DFT results

- Cu2Sr2SiGe3 [Amm2]: DFT-HSE06 density of states within about 0.2 eV of the Fermi level 0.284 states/eV per atom
- SnCdCu2Se4 [Ama2]: DFT-PBEsol density of states within about 0.4 eV of the Fermi level 0.341 states/eV per atom, energy relative to the I-4 order 54.47 meV/atom
- PbCdO3 [R-3]: GW (G0W0@r2SCAN) (remark: doubtful) calculated band gap 0.7 eV
- Ru4W3Ta2 [P-3m1]: HISS volume 15 Å³/atom
- PbMg3SrN4 [Cm], +3% uniaxial strain along [001], other dimensions held: DFT-r2SCAN energy relative to the unstrained cell 6.255 meV/atom, uniaxial stress, positive in tension 4.654 GPa
- BiTa5 [Cmmm]: BEEF-vdW (remark: doubtful: it includes the strain energy of another functional's geometry) formation energy 0.2 eV/atom
- Al2In3AsSb4 [C2]: DFT-PBEsol (remark: doubtful: the gap is so narrow that the bands may be inverted) mean electron effective mass 0.03 m_e
- SnNiMn [F-43m]: PET-OMat-S (machine-learned potential) formation energy -0.1 eV/atom
- Bi2SnSr2 [Immm]: DFT-HSE06 calculated band gap 0.0 eV
- BiYbO4 [I41/amd], on the lattice of YbVO4: DFT-PBEsol (remark: 4f levels left out) calculated smallest direct gap 0.927 eV
- CrPO4 [Cmcm], at 15 GPa: revTPSS largest spin moment on one atom 2.796 μB; vs measured: CrPO4 (β, CrVO4 type, Cmcm) at ambient pressure: ordered moment = 2.5 μB (for Cr, neutron diffraction)
- CO2 [C2/m]: DFT-HSE06 calculated smallest direct gap 8.644 eV
- CI3F [Pnma], at 1.5 GPa: HSE06+D3(BJ) calculated band gap 2.7 eV
- AlCoSc2 [P4/mmm]: DFT-PBEsol volume 17 Å³/atom
- Sn2Cd4S3Te3 [P3m1]: r2SCAN+rVV10 density of states within about 0.4 eV of the Fermi level 0.157 states/eV per atom
- Cu2Ba2PAs [P-6m2], -1.5% biaxial strain in the (10-10) plane: DFT-r2SCAN lattice constant c 9.079 Å, density 5.920 g/cm³, mean distance to the nearest neighbour 2.731 Å, shortest distance from P to its first shell of neighbours 2.433 Å, longest distance from P to its first shell of neighbours 2.505 Å, strain normal to the (10-10) plane 0.909 %